{"formula": "K₂RbCsI₄", "sg": "P2/m, No. 10", "xc": "GGA-PBEsol", "remark": "without LO-TO splitting", "top zone-centre optical mode [cm⁻¹]": 112}
{"formula": "WAlB4", "sg": "P6/mmm", "xc": "r²SCAN", "softest optical mode frequency at q = 0 (negative if unstable) [cm⁻¹]": 120.5}
{"formula": "Sc₂CuAgS₄", "sg": "I4̄2m, No. 121", "xc": "SevenNet-l3i5 (machine-learned potential)", "formation energy [eV atom⁻¹]": -1.1}
{"formula": "MgPbO₂", "sg": "Pnma, No. 62", "case": "pressure: 8 GPa", "xc": "optB88-vdW+U", "calculated band gap E_g [eV]": 1.8}
{"formula": "Ba2BN2Cl", "sg": "R-3m", "xc": "GGA-PBEsol", "volume per atom [Å³/atom]": 24}
{"formula": "Zr2PtS2Se4", "sg": "P3m1", "xc": "HSE", "calculated direct gap E_g,dir [eV]": 1.318, "reciprocal of the direction-averaged inverse hole effective mass [m_e]": 0.624}
{"formula": "WNi", "sg": "Pmma", "xc": "HSE", "formation energy [eV atom⁻¹]": 0.2}
{"formula": "TiAuZn", "sg": "P63/mmc", "xc": "GGA-PBEsol", "bulk modulus [GPa]": 144}
{"formula": "ZnSrC₂O₆", "sg": "R3̄, No. 148", "xc": "GGA-PBEsol", "formation energy [eV atom⁻¹]": -1.9}
{"formula": "Ba2GaTaO6", "sg": "Fm-3m", "xc": "LC-ωPBE", "calculated direct gap E_g,dir [eV]": 11.09}
{"formula": "KLaTi2O6", "sg": "C2/m", "case": "-1% uniaxial strain along [010]", "xc": "CAM-B3LYP+SOC", "calculated band gap E_g [eV]": 8.2}
{"formula": "SnMg₂SiN₄", "sg": "I4̄2m, No. 121", "case": "pressure: 20 GPa", "xc": "PET-OMAD-S (machine-learned potential)", "volume per atom [Å³/atom]": 11}
{"formula": "W₂VC₂N", "sg": "Amm2, No. 38", "xc": "GGA-PBEsol", "volume per atom [Å³/atom]": 10}
{"formula": "Al₅N₃O₃", "sg": "Pmm2, No. 25", "xc": "SOGGA", "softest optical mode frequency at q = 0 (negative if unstable) [cm⁻¹]": 107.8}
{"formula": "BaCaIn2AsP", "sg": "C2/m", "case": "on the lattice of BaCaAg2AsP", "xc": "r2SCAN+SOC", "DOS near E_F (about ±0.4 eV) [states/eV per atom]": 0.233}
{"formula": "Y3BiSe4F4", "sg": "P3m1", "xc": "r2SCAN+D3(BJ)", "volume per atom [Å³/atom]": 19}